First-principles data

With GGA-PBEsol, we obtain for C_i in the asymmetric Σ23 (40.5°) (5 -14 3)/(-5 -13 6) GB, bcc Mo (ML-potential energy ranking 8 of 82 (1 = lowest energy), solute loading 0.66 atoms per nm²) (remark: not checked against measurements) a segregation energy vs. lowest-energy bulk site in Mo (E_seg < 0: bound) of -1.95 eV.